Computed values

## Zn(0001)/Y₂SiO₅(1̄11) (X2 oxyorthosilicate structure) interface
r2SCAN+rVV10 results
remark: this method failed a lab check: a work of adhesion's change between two substrates
contact angle (CA): 82 deg

## Pbam PbZrO3(001) on P4/nmm AgLaOS(001)
r2SCAN+rVV10 results
interfacial dipole: -0.17 eV